Computed values

| Compound | Space group | Method | Relative energy vs. the wurtzite polymorph [meV/atom] |
|---|---|---|---|
| NaCl-type gallium nitride | - | r²SCAN+D4 | 453.1 |
| indium nitride | F-43m | TPSS | 12.14 |